We ran DFT (r2SCAN) on the (11-20) surface of Mg2Ti4CN [P-3m1] (4.6 Å film) and found that its workfunction is 3.4 eV.
We ran r2SCAN+SOC on a (100) slab of HfNb2B4 (hafnium niobium boride) [Immm] (d_slab = 7.9 Å) and found that its workfunction is 4.0 eV.
When a (001) slab of Ti5Ru6Sb (titanium ruthenium antimonide) [Immm] (d_slab = 19.6 Å) is calculated with hybrid DFT (HSE06), the workfunction is 4.7 eV.
We ran DFT (r2SCAN) on the ordered Hf0.5Ti0.5Ge2 (010) surface [Amm2] (d_slab = 5.6 Å) (remark: doubtful: the cells may differ in a second way, such as a distortion that only some of them made, so their differences needn't come from the stated change) and found that its workfunction is 4.5 eV.
We ran hybrid DFT (HSE06) on the ordered Hf0.2Zr0.4Ti0.4N (110) surface [I4mm] (d_slab = 4.4 Å) and found that its workfunction is 2.4 eV.
We ran hybrid DFT (HSE06) on the anticotunnite Mg2Si (001) surface (d_slab = 8.0 Å) and found that its workfunction is 3.4 eV.
We ran MS-B86bl on the (100) surface of BaIn2Ga2 [I4/mmm] (4.7 Å film) and found that its workfunction is 3.4 eV.
We ran MVS on the Zr4CN3 (110) surface [P4/mmm] (d_slab = 6.9 Å) and found that its workfunction is 2.3 eV.
When a (010) film of Sr5Si4 (strontium silicide) (~7 Å thick) is calculated with mBEEF, the workfunction is 3.4 eV.
When a (11-20) slab of Mo2GaC (molybdenum gallium carbide) [R3m] (d_slab = 6.0 Å) is calculated with HSE12, the workfunction is 3.8 eV.
We ran DFT (PBEsol) on the (101) surface of Ag4Cu [P4/mmm] (8.4 Å film) and found that its workfunction is 4.4 eV.
When a (010) slab of La-Pd-Au-Sn compound LaPdAuSn2 [P21/m] (d_slab = 6.9 Å) is calculated with HISS+SOC, the workfunction is 4.2 eV.
We ran DFT (PBEsol) on a (100) film of IrNi3B2 (iridium nickel boride) (~11 Å slab cut parallel to {111} of the cubic parent structure, with Pd occupying the outermost Ir sites) and found that its workfunction is 4.7 eV.
We ran DFT (PBEsol) on a (10-10) slab of Sc-Rh-Ga compound ScRh4Ga3 [R-3m] (d_slab = 5.0 Å) and found that its workfunction is 4.4 eV.
When a (0001) film of Hf-Ta-Nb compound HfTa2Nb2 (around 10 Å in thickness, indices relative to the ordered structure's axes) is calculated with rev-vdW-DF2, the workfunction is 4.3 eV.
When the (010) surface of W2Si3Ge [Amm2] (9.1 Å film) is calculated with optB88-vdW, the workfunction is 4.6 eV.